Computed values

SevenNet-0 (machine-learned potential) gives Eu₂OSe in R3̄m an elastic constant C44 of 34.56 GPa, a Poisson's ratio (Hill average) of 0.350, a longitudinal speed of sound in a polycrystal of 3.512 km/s, a transverse speed of sound in a polycrystal of 1.688 km/s and an elastic Debye temperature of 200.7 K.